[RPBE] PbHfO₃ [Pm3̄m], fixed PbTiO₃ cell: softest optical mode frequency at q = 0 (negative if unstable) = -108.5 cm^-1
[PET-MAD-S 1.6 (machine-learned potential)] GaAl₆NAs₆ [Cm]: softest optical mode frequency at q = 0 (negative if unstable) = 63.10 cm^-1
[DFT-LDA] KCd4P3 [R-3m]: softest optical mode frequency at q = 0 (negative if unstable) = 44.46 cm^-1
[LAK] ordered InP₀.₅As₀.₅ [P4̄m2]: softest optical mode frequency at q = 0 (negative if unstable) = 69.99 cm^-1
[DFT (PBEsol)] IrSi [P213], +0.5% uniaxial strain along [001]: softest optical mode frequency at q = 0 (negative if unstable) = 115.0 cm^-1
[DFT (PBEsol)] ordered ZnSe₀.₅Te₀.₅ [P3m1]: softest optical mode frequency at q = 0 (negative if unstable) = 41.38 cm^-1
[DFT (PBE)] B1 CaO, +2% (001) biaxial strain: softest optical mode frequency at q = 0 (negative if unstable) = 211.0 cm^-1, mean electronic dielectric constant ε∞ = 3.775 [measured: unstrained CaO (NaCl type, Fm-3m): electronic permittivity = 3.28]
[DFT (PBEsol)] ZrVN₂ [P3̄m1]: softest optical mode frequency at q = 0 (negative if unstable) = 183.9 cm^-1
[DFT (PBE)] ordered Cd₀.₅Zn₀.₅O [P3m1]: softest optical mode frequency at q = 0 (negative if unstable) = 66.66 cm^-1
[PBEsol+D3] WZ GaAs, -2% (101̄0) biaxial strain: softest optical mode frequency at q = 0 (negative if unstable) = 45.98 cm^-1
[DFT (PBEsol)] CuAg₂Sn [Fm3̄m]: softest optical mode frequency at q = 0 (negative if unstable) = 96.38 cm^-1
[PBE+D3(BJ)] TiSnS₄ [P3̄m1], -0.8% (0001) biaxial strain: softest optical mode frequency at q = 0 (negative if unstable) = 33.90 cm^-1